Computed values

| Formula | Space group | Theory | Distance to the next valence band [eV] |
|---|---|---|---|
| barium selenide | R3m, #160 | r2SCAN+rVV10 | 0.27 |
| alumina | R3̄, #148 | r²SCAN | 0.00 |
| CIF3 | Cmce | r2SCAN+rVV10 | 0.00 |
| LiBaBO3 | P21/c | r²SCAN | 0.00 |
| Fr₂B₂S₅ | Cmcm, #63 | r2SCAN+rVV10 | 0.00 |
| K₈Bi₂Te | Immm, #71 | r2SCAN+rVV10 | 0.02 |
| AuAl5S8 | F-43m | r²SCAN | 0.00 |
| MgAlH₅ | C222₁, #20 | r²SCAN | 0.23 |
| CsKPtBi₂ | Pmma, #51 | r2SCAN+rVV10 | 0.00 |
| TlIn(CO₃)₂ | C2/c, #15 | r²SCAN | 0.00 |
| CuZn2AsO6 | C2/c | r²SCAN | 0.00 |
| Rb₂ZrIBr₅ | I4mm, #107 | r2SCAN+rVV10 | 0.00 |
| C₁₈H₁₅AlCl₃P | P1̄, #2 | r2SCAN+rVV10 | 0.00 |
| Cs2NiCdH6 | Fm-3m | r²SCAN | 1.34 |
| SbF₄ | P2₁/c, #14 | r2SCAN+rVV10 | 0.00 |
| Na₅AgBr₆ | C2/m, #12 | r2SCAN+rVV10 | 0.04 |